Crystal	Case	Method	Remark	Result
the aqueous cleavage of the Ge-O bond of GeH(GeH3)2-OH (a cluster model of germanium) by F⁻	3 further explicit waters, etchant at 1 mol/L, associative path	LC-ωPBE-D3(BJ)/SMD//B3LYP-D4	this method missed its lab check; the change with temperature is unreliable	log10 of the Eyring rate per bond in s⁻¹ (80 °C, 1 mol/L of etchant) -2.2
Ge-H bond cleavage in GeH(SiH3)(OH)-H (SiGe cluster model) by aqueous OH⁻	3 added explicit waters, c(etchant) = 1 mol/L, along the associative path	LC-ωPBE-D3(BJ)/SMD//B3LYP-D4	this method missed its lab check; the change with temperature is unreliable; rough, as its top isn't a saddle; ωB97M-V's barriers for Ge and SiGe are far above those from measured etch rates	log10 of the Eyring rate per bond in s⁻¹ (80 °C, 1 mol/L of etchant) -4.0
aqueous hydrolysis of the Si-O bond joining SiF3 and OSi(CH3)3 in a silylated-oxide or low-k-film cluster model, with water as the only reagent	in neat water with 3 additional explicit waters, associative route	r²SCAN-D4/SMD//B3LYP-D4	this method missed its lab check; the change with temperature is unreliable	log10 of the Eyring rate per bond in s⁻¹ (80 °C, in pure water) 5.8; log10 of the Eyring rate per bond in s⁻¹ (160 °C, in pure water) 5.5
HF(aq) with H3O⁺(aq) cleaving the Si-Si bond of Si(OH)2-Si on an edge of a ten-atom silicon cluster capped with H modelling a (100) surface	associative mechanism, 3 additional explicit waters, preformed etchant complex at 1 mol/L	r²SCAN-D4/SMD//B3LYP-D4	this method missed its lab check; the change with temperature is unreliable; a lower path may exist	log10 of the Eyring rate per bond in s⁻¹ (80 °C, 1 mol/L of preassociated etchant) -1.1
the aqueous cleavage of the Si-O bond of Si(OH)3-OAl(OH)2(H2O) (a cluster model of a silicate of Al) by water	3 further explicit waters, in pure water, associative path	ωB97M-V/C-PCM//B3LYP-D4	this method missed its lab check; the change with temperature is unreliable; the metal has fewer neighbors than in many solids, so may react far more easily than its film; the metal may hold too few waters; forms with a further bridge, which can be much lower, were left out	log10 of the Eyring rate per bond in s⁻¹ (80 °C, in pure water) 1.4; log10 of the Eyring rate per bond in s⁻¹ (160 °C, in pure water) 2.8
aqueous cleavage of the Hf-O bond of Hf(OH)3-OY(OH)2(H2O) (a cluster model of doped or mixed HfO2) by water	hydrolysis pathway, in pure water, 3 extra water molecules treated explicitly	PBE0-D3(BJ)/SMD//B3LYP-D4	this method missed its lab check; the change with temperature is unreliable; the metal has fewer neighbors than in many solids, so may react far more easily than its film; the metal may hold too few waters; ωB97M-V's barriers on metals are below measured ones; forms with a further bridge, which can be much lower, were left out	log10 of the Eyring rate per bond in s⁻¹ (80 °C, in pure water) 5.5; log10 of the Eyring rate per bond in s⁻¹ (160 °C, in pure water) 7.0
aqueous H2O2–F⁻ oxidation of the Ge–H bond of GeH2(SiH3)–H as a molecular model of SiGe	3 extra explicit H2O, preassociated etchant at 1 mol/L, concerted oxidation	PBE0-D3(BJ)/SMD//B3LYP-D4	this method missed its lab check; the change with temperature is unreliable; B3LYP-D4 and ωB97M-V disagree, so the saddle may be misplaced; ωB97M-V's barriers for Ge and SiGe are far above those from measured etch rates	log10 of the Eyring rate per bond in s⁻¹ (80 °C, 1 mol/L of preassociated etchant) -7.8
cleavage of the Ge–O bond by aqueous HF2⁻ in the Ge(SiH3)3-OH cluster model of SiGe	3 added explicit waters, c(etchant) = 1 mol/L, along the associative path	LC-ωPBE-D3(BJ)/SMD//B3LYP-D4	this method missed its lab check; the change with temperature is unreliable	log10 of the Eyring rate per bond in s⁻¹ (80 °C, 1 mol/L of etchant) 4.5
cleavage of the Si-C bond of Si(OH)3-CH2F by water in aqueous solution, with Si(OH)3-CH2F as a cluster model of a low-k film as made or after a plasma	in neat water with 3 additional explicit waters, associative route	DLPNO-CCSD(T)/CBS//B3LYP-D4 plus ωB97M-V/SMD solvation	this method missed its lab check; the change with temperature is unreliable	log10 of the Eyring rate per bond in s⁻¹ (80 °C, in pure water) -16.6; log10 of the Eyring rate per bond in s⁻¹ (160 °C, in pure water) -12.9
the aqueous cleavage of the Ge-F bond of Ge(OH)3-F by H3PO4	3 further explicit waters, etchant at 1 mol/L, associative path	r²SCAN-D4/SMD//B3LYP-D4	this method missed its lab check; the change with temperature is unreliable	log10 of the Eyring rate per bond in s⁻¹ (80 °C, 1 mol/L of etchant) 6.3
Ge-Ge bond cleavage in Ge(GeH3)3-GeH3 (a cluster model of germanium) by NH2O⁻ in aqueous solution	1 M etchant, +3 explicit H2O, direct reaction, no adduct formed	ωB97M-V/C-PCM//B3LYP-D4	this method missed its lab check; the change with temperature is unreliable; ωB97M-V's barriers for Ge and SiGe are far above those from measured etch rates	log10 of the Eyring rate per bond in s⁻¹ (80 °C, 1 mol/L of etchant) -8.6
cleavage of the Ge–Si bond by aqueous HF2⁻ in the GeH2F-SiH3 cluster model of SiGe	3 added explicit waters, c(etchant) = 1 mol/L, along the associative path	ωB97M-V/C-PCM//B3LYP-D4	this method missed its lab check; the change with temperature is unreliable; rough, as its top isn't a saddle; ωB97M-V's barriers for Ge and SiGe are far above those from measured etch rates	log10 of the Eyring rate per bond in s⁻¹ (80 °C, 1 mol/L of etchant) -11.6